compound & system & functional & remark & energy of the transition state relative to the neutral site alone and H2 in the gas [eV] \\
\hline
regular Si–O bond near the interface between amorphous InGaZnO$_4$ and amorphous SiO$_2$ on top of it & 0.1 Å into the amorphous InGaZnO4 from interface 2, total charge 0, reaction: Si-O + H2 → Si-H + H-O & HISS & one path at one site in one model; an end point may not be fully relaxed; more than one step, with one saddle converged; not checked against measurements & 2.10 \\